DFT results

Cd3Se2Te (Cmc21), -3.6% uniaxial strain along [100] by bond-order (force field) -> mean atomic volume 29.1 Å3/atom
hexagonal SrGa$_2$ (#191), +1.6% uniaxial strain along [1-100] by PBEsol -> mean atomic volume 25.6 Å3/atom